optB88-vdW run on W3Mo2S7Se3 (space group Cm, #8), two-dimensional (2D) nanosheet, 1 layer (remark: doubtful) finished: conduction band minimum below the vacuum level = 3.81 eV
r2SCAN+D3(BJ) run on Ta4Mo(100) (space group I4/m, #87), 18.2 Å film finished: density of states within about 0.2 eV of the Fermi energy = 0.955 states/eV per atom
HISS run on Ge4Si9C (space group Cm, #8) finished: mean atomic volume = 18.8 A^3/atom
GGA-PBEsol run on Ti5Te (space group Cmmm, #65), v(Ti)^{0} defect (site 2 of 3), 36-atom cell finished: density of states within about 0.4 eV of the Fermi energy = 1.331 states/eV per atom